Simulation summary

Zn3Al2Sn3As8 [I-43m] was studied in HSE06, where its computed band gap equals 0.85 eV. BaCoO2 [P3_121] was studied in r2SCAN+U, where its bulk modulus equals 91 GPa. Within r²SCAN, platinum(II) sulfate [P4_2/m] is found to have a formation energy of -0.98 eV/atom. Cs3Lu2Sc7Te12 [C2/m] was studied in r2SCAN+rVV10, where its surface energy of the lowest termination of the easiest face equals 0.39 J/m². the (10-10) vanadium monoarsenide surface [P6_3/mmc] was studied in r²SCAN (remark: on (10−10), next to V), where its energy of NH3's fragments side by side in r2SCAN equals -0.27 eV. Within r²SCAN, the (021) ScPtGa2 surface [Cmcm] is found to have a surface energy of 1.52 J/m2. Cs2MgAuAs [Cmcm] was studied in HSE06, where its computed band gap equals 0.33 eV. the (100) IrGa surface [C2/m] was studied in r²SCAN, where its surface energy equals 1.31 J/m2. Sr2Hf7C7O2 [I4/mmm] was studied in r²SCAN, where its formation energy equals -1.38 eV/atom. Within r2SCAN+U, Ti6CCl14 [Cmce] is found to have a net magnetic moment of 0.00 μB/atom. V2Mo3O12 [P2_1/c] was studied in r2SCAN+rVV10, where its bulk modulus equals 20 GPa. Within an optimally tuned hybrid (PBE-based, with a spin-orbit correction), MgBe3Po2Te2 [Pmm2] is found to have a computed excess of the least direct gap over the band gap, by the optimally tuned hybrid of 0.00 eV. GaAl2N3 [Cc] was studied in r²SCAN, where its bulk modulus equals 206 GPa. CaMnSi [P4/nmm] was studied in HSE06, where its computed least direct gap equals 0.44 eV. Zn2PdO4 [P4_122] (element: O) was studied in r²SCAN, where its energy of a vacancy of O in a face equals 1.63 eV. Within r2SCAN+U, BiCoO3 [R-3] is found to have a shear modulus of 26 GPa and a Young's modulus of 62 GPa. BaSr(O2)2 [P2_1/m] was studied in r2SCAN+rVV10, where its volume equals 15.1 Å³/atom. Within r²SCAN, Sr23SiO24 [Pm] is found to have a formation energy of -2.90 eV/atom. Within r²SCAN, ScGeSe [P4/nmm] is found to have a volume of 19.6 Å³/atom. Within HSE06, Ca2YAgAsBr5 [P3m1] is found to have a computed band gap of 1.16 eV. K4W3Mo3O20 [P2_1/m] was studied in r2SCAN+U+rVV10, where its mean surface energy of the equilibrium shape equals 0.38 J/m², its share of the equilibrium shape on its main form of face equals 33 %, its flatness of the equilibrium shape equals 1.3, its elongation of the equilibrium shape equals 1.75, its sphericity of the equilibrium shape equals 0.83 and its formation energy of a 5 nm particle equals -2.098 eV per atom. Within r2SCAN+rVV10, strontium zincate [Pnma] is found to have a net magnetic moment of 0.00 μB/atom. YFeB4 [Pbam] was studied in r²SCAN, where its density equals 5.43 g/cm³, its energy above competing phases equals -21 meV/atom, its cohesive energy equals 6.18 eV/atom and its states at Fermi level equals 0.20 per eV per atom. Within r²SCAN, the (0001) GeSiTe2 surface [P6_3mc] is found to have a surface energy of 0.04 J/m2.